At the r2SCAN meta-GGA level, DyCo2Ge2 (space group I4/mmm) shows a B0 of 125 GPa.

At the HSE06 hybrid DFT level, CsTcHBr6 (space group P-1) shows a calculated Eg (direct) of 2.52 eV.

At the r2SCAN meta-GGA level, Ta2ReBe2 (space group P4/mbm) shows a Re quadrupolar coupling constant CQ (absolute value) of 1251 MHz, a highest pure quadrupole resonance frequency of rhenium of 375 MHz, an electric field gradient Vzz at Be of 0.20 ×10²¹ V/m², an EFG asymmetry parameter η at the Be site of 0.06, a Be quadrupolar coupling constant CQ (absolute value) of 0.255 MHz and a highest pure quadrupole resonance frequency of beryllium of 0.127 MHz.

According to HSE06 hybrid DFT, PbMnCr2O8 (space group C2/m) has a calculated electronic band gap of 2.22 eV.

At the HSE06 hybrid DFT level, Fe2Ta2O7 (space group C2/m) shows a calculated electronic band gap of 3.01 eV.

At the r2SCAN meta-GGA level, Mg2Pd5Au2 (space group C2/m) shows a free-carrier plasma frequency of 4.76 eV, a Fermi velocity vF (rms) of 5.91 ×10⁵ m/s, a bulk resistivity × electron mean free path of 14.0 ×10⁻¹⁶ Ω m², a lowest free-carrier plasma energy of 4.42 eV, a largest intraband plasma frequency of 5.33 eV and a resistivity–mean free path product along the best axis of 11.1 ×10⁻¹⁶ Ω m².

According to r2SCAN meta-GGA, La5RhAg2 (space group Pnma) has an E_f of -0.38 eV/atom.

According to r2SCAN meta-GGA, Sc3RhPt2Ga3 (space group P-62m) has a volume-normalized absorption cross section of a small nanosphere in water (400–700 nm) of 13 μm²/μm³ and a volume-normalized absorption cross section of a small nanosphere in water (700–1350 nm) of 6.3 μm²/μm³.

At the r2SCAN meta-GGA level, tetragonal diruthenium trisilicide shows a DOS effective mass md* of the conduction band of 1.6 mₑ, a 300 K effective density of conduction-band states NC of 5.1e+19 cm⁻³, an energy distance from the lowest conduction band to the next of 0.13 eV, a hole eff. mass of 0.42 mₑ, a mh* (DOS) of 0.48 mₑ and an effective DOS Nv (T = 300 K) of 8.3e+18 cm⁻³. As measured, Ru2Si3 (orthorhombic, Pbcn) has a hole mass of 7.5 m_e (Hall mobility and Seebeck).

At the r2SCAN+U+rVV10 level, CsAgCo2Cl6 (space group C2/c) shows an electric field gradient Vzz at Cs of 4.16 ×10²¹ V/m², an EFG asymmetry parameter η at the Cs site of 0.81, a Cs quadrupolar coupling constant CQ (absolute value) of 0.345 MHz, a highest pure quadrupole resonance frequency of cesium of 0.069 MHz, an electric field gradient Vzz at Ag of -2.80 ×10²¹ V/m² and an EFG asymmetry parameter η at the Ag site of 0.41.

According to r2SCAN meta-GGA, Sb-121 Mossbauer data on Sr2Pt4InSb3 (space group P-4m2) has a mean isomer shift δ with respect to InSb of 1.40 mm/s.

According to r2SCAN meta-GGA, SrP5 (space group Pnma) has a reflectivity for light of wavelength 450 nm of 38 %, a reflectivity for light of wavelength 550 nm of 36 %, a reflectivity for light of wavelength 633 nm of 37 % and a reflectivity for light of wavelength 650 nm of 38 %.

According to r2SCAN meta-GGA, YAgSeS (space group Cmm2) has a DOS effective mass md* of the conduction band of 0.44 mₑ, a 300 K effective density of conduction-band states NC of 7.3e+18 cm⁻³, an energy distance from the lowest conduction band to the next of 0.39 eV, a hole eff. mass of 0.63 mₑ, a mh* (DOS) of 0.62 mₑ and an effective DOS Nv (T = 300 K) of 1.2e+19 cm⁻³.

According to r2SCAN+rVV10, K2UTiTe4 (space group P2/m) has an electron effective mass me* along the a direction of 0.42 mₑ, an electron effective mass along b of 0.82 mₑ and an effective electron mass along c* of 17 mₑ.

At the HSE06 hybrid DFT level, SrMn6O11 (space group Cmc21) shows a magnitude of the largest Mn magnetic moment within atomic spheres of 3.71 μB and a magnitude of the largest O magnetic moment within atomic spheres of 0.14 μB.

At the r2SCAN meta-GGA level, CsBrO3 (space group R3m) shows a B0 of 20 GPa.